First-principles data

compound & symmetry & functional & remark & result \\
\hline
calcium scandium ruthenium oxide Ca₂ScRuO₆ & Fm3̄m & HSE06 & not the ground state & net magnetic moment μ 0.30 μB per atom \\
calcium silver zinc phosphide Ca₃Ag₂Zn₂P₄ & P3̄m1 & r²SCAN & - & calculated electronic band gap 0.00 eV \\
Rh-Pt compound RhPt₃ & Pm3̄m & r²SCAN & - & electron-phonon coupling constant λ 0.586; electron mean free path λ (300 K) 4.498 nm \\
titanium arsenide Ti₂As & P6̄2m & HSE06 & doubtful: the average over energy may be far from the value at the Fermi level itself, and can even change the other way & DOS within ~0.2 eV of E_F 0.649 states/eV per atom \\
Ir-Ga compound IrGa & P6₃/mmc & r²SCAN & - & minimum optical phonon frequency ω_min at the Γ point (imaginary modes negative) 110.5 cm⁻¹ \\
Sc2ZrAl6 & P6/mmm & PET-OMat-S (machine-learned potential) & - & bulk modulus B_0 91 GPa \\
RhPt & R-3m & WC & - & DOS within ~0.2 eV of E_F 1.705 states/eV per atom; mean Fermi speed 4.228 10⁵ m/s \\
Ga₄In₂P₃Sb₃ & P3m1 & PET-OMAD-S (machine-learned potential) & - & minimum optical phonon frequency ω_min at the Γ point (imaginary modes negative) 27.49 cm⁻¹ \\